Computed values

Zr2SiN4 in Fd-3m by MACE-MPA-0 (machine-learned potential) → shear modulus (Hill average) 117.2 GPa, Young's modulus (Hill average) 300.9 GPa, elastic constant C11 379.7 GPa, elastic constant C12 157.4 GPa, elastic constant C44 121.4 GPa, Poisson's ratio (Hill average) 0.283
Ga4Se3S in P3m1 by PBE+D3(BJ) → volume 24.0 Å³ per atom
WSeTe in P63mc, -1% uniaxial strain along [11-20] by GW (G₀W₀@PBE) → theoretical smallest direct gap 1.772 eV
YTaO4 in Cmmm by PBE → hole mass (harmonic mean over directions) 2.306 m_e